Calculated properties

Crystal & Space group & System & Theory & Remark & Result \\
\hline
trigonal ZrMoCN & P3m1, #156 & - & vdW-DF-cx & - & mean density of states in a window of roughly ±0.2 eV centred on E$_F$ 0.700 states/eV per atom; ⟨v$_F$⟩ 3.203 10⁵ m/s \\
monoclinic HfPtSe$_2$Te$_2$ & P2/m, #10 & - & TPSS & doubtful & mean density of states in a window of roughly ±0.2 eV centred on E$_F$ 0.259 states/eV per atom \\
rhombohedral Ga$_4$SeTe$_5$ & R$\bar{3}$m, #166 & - & DFT (LDA) & - & mean density of states in a window of roughly ±0.2 eV centred on E$_F$ 0.424 states/eV per atom \\
orthorhombic NbPS & Immm, #71 & under uniaxial strain of +1.5% in the [100] direction & DFT (PBEsol) & - & mean density of states in a window of roughly ±0.2 eV centred on E$_F$ 0.580 states/eV per atom; strain energy 1.476 meV atom⁻¹; uniaxial tensile stress (negative in compression) 2.178 GPa \\